Crystal, Symmetry, System, Theory, Remark, Result
Ti(CH₃)Cl₃ adsorbed on the H-precovered Si-terminated C54-TiSi₂(111) surface (17.6 H/nm²), -, 1.36 nm² surface supercell, RPBE//rev-vdW-DF2, "the layer has a lower arrangement that the search missed; the search may have missed a lower arrangement of the layer; may include a further rebuilding of the surface; a rough estimate, and no saddle; the path's top lies elsewhere", "energy to press the molecule through the layer, relative to the gas 1.51 eV"
bare Co(0001), -, "surface Co atom (bonded to 9 Co, and to P of the adsorbate; level with the adsorbate-free surface's top heavy atom; one of 3 alike) beside reacted PCl3 (split into P (on Co) and 3 × Cl (on Co)), coverage 1.19 per nm²", r2SCAN ΔSCF on r2SCAN+rVV10 geometries, "its lab check passed, but had no case like this; its calibration, in a metal, may not carry over; other products may be lower; about the mean of a spin-split line", "core-level Co 2p3/2 binding energy (from the Fermi level, calibrated to one measured line) 778.34 eV"
ordered Mg₀.₅Zn₀.₅O, Pmc2₁, "Fe at the Mg position (Fe_Mg), ordered structure, atoms exchanged with the bulk elements", r2SCAN with HSE06 band edges, not checked against measurements, formation energy with Fermi level in mid gap 2.07 eV; most stable charge with Fermi level in mid gap 1 e
hydroxylated m-HfO₂(1̄11) with 2.3 terminal and 2.3 bridging OH/nm², -, "etch step HCl(g) → Cl (on 1 Hf) + H (on 1 O), with the surface's H-O formed, and O-H parted (HCl splitting its H-Cl bond, starting over Hf and O), surface unit cell of 1.31 nm²", ωB97M-V//r2SCAN+rVV10, not checked against measurements, adsorption energy before reaction (negative if bound) -0.59 eV; reaction energy (from the separated reactants to the product) -1.65 eV
"hydroxylated bixbyite In2O3(111), with 3.4 bridging OH per nm²", -, "reaction OH* + HCOOH → O2CH* + H2O (surface group's replacement), 1.78 nm² cell", HSE06-D3(BJ)//r2SCAN+rVV10, not checked against measurements; a more strongly bound state lies off this path, adsorption energy before reaction (negative if bound) -0.90 eV
"Nb_Ni in NiSi(010) (Ni/Si-terminated, site depth 3.3 Å)", -, axis convention b < a < c, BEEF-vdW on rescaled rev-vdW-DF2 geometries, the same calculation in rev-vdW-DF2 missed its lab check on pure metals, "substitution energy (Nb taken from solid Nb, Ni returned to ferromagnetic solid Ni) 1.68 eV; segregation energy (from the like site 5.0 Å deep, negative if this site is favored) -0.17 eV"
interstitial O near the interface of amorphous Al2O3 on amorphous InGa3Zn2O8, -, "5.8 Å into the amorphous InGa3Zn2O8 from interface 1, bonded to 1 O at charge +2, bonded to 1 Ga + 2 In + 1 Zn at charge -2", TASK, one site in one model; shallow levels aren't counted; the defect moves or rebonds away from this site; its depth differs with its charge, stable charge with the Fermi level at the VBM of amorphous InGa3Zn2O8 2 e; stable charge with the Fermi level at the CBM of amorphous InGa3Zn2O8 -2 e
an In vacancy near the interface of Al2O3 on As-terminated In0.5Ga0.5As(001), -, "5.4 Å into the In0.5Ga0.5As from interface 2, the lower As-terminated (001) face of In0.5Ga0.5As against Al2O3, at a site bonded to 4 As", r²SCAN, one site in one model; the defect moves or rebonds away from this site; the same calculation in HSE06 missed its lab check, effective correlation energy U (charge +2) -0.03 eV; effective correlation energy U (charge +1) 0.41 eV; effective correlation energy U (charge 0) -0.23 eV
reaction Rh(acac)(cod)* → Rh(cyclo[CH2CH2CHCHCH2CHCHCH])(acac)* + H* on Rh(211) precovered with 11.2 H per nm², -, "1.78 nm² cell, acac: acetylacetonate, cod: 1,5-cyclooctadiene", RPBE//rev-vdW-DF2, the clean surface was searched harder than the layer; it binds differently on the clean surface, "energy of the transition state less that on the clean surface, both relative to the gas 1.71 eV"
α-cristobalite SiO2(101) with 4.9 single silanols per nm², -, "Cl atom (in Cl2HOV; bonded to V; one of 2 alike) of the adsorbed product of the step O-VCl3* + H2O + H2O → O-VCl2(OH)* + HCl + H2O (earlier: VCl4 binds at O-H and loses Cl as HCl), coverage 0.61 per nm²", r2SCAN ΔSCF on r2SCAN+rVV10 geometries, not checked against measurements; the product may have lower forms, core-level Cl 2p3/2 binding-energy shift (relative to Cl bonded to H in gaseous HCl) -2.91 eV; initial-state part of the Cl 2p3/2 shift (relative to Cl bonded to H in gaseous HCl) -0.58 eV; final-state (screening) part of the Cl 2p3/2 shift (relative to Cl bonded to H in gaseous HCl) -2.33 eV
monoclinic ZrO₂, P2₁/c, "Mn at the Zr position (Mn_Zr), N↑ − N↓ equivalent to 1 μB at q = +2 and 2 μB at q = +1", DD-r2SCAN, the spin is unsure; may be a broken-symmetry spin state; such values missed their lab check, "relaxation energy (charge +2, from the geometry of charge +1) 1.02 eV; Huang Rhys factor (charge +2, from the geometry of charge +1) 26; effective phonon energy (charge +2, along the +2/+1 configuration coordinate) 33 meV; relaxation energy (charge +1, from the geometry of charge +2) 1.05 eV; Huang Rhys factor (charge +1, from the geometry of charge +2) 24; effective phonon energy (charge +1, along the +2/+1 configuration coordinate) 37 meV"
a-InGaZnO (In:Ga:Zn = 1:2:1), -, "13 non-hydroxyl O atoms (those within 4 Å of the defect) at interstitial H (charge +1; as a hydroxyl; nearest metals Ga at 2.4 Å, Ga at 2.5 Å, Zn at 2.9 Å, In at 3.1 Å and Ga at 3.2 Å)", r²SCAN, "not checked against measurements; a learned potential made the glass; without the cell's charged background, about 0.2 eV higher per unit of positive charge", mean initial-state O 1s binding-energy shift (relative to the same atoms without the defect) 0.07 eV